- TaVS5 (space group Cmmm): DFT-r2SCAN energy of formation -0.52 eV/atom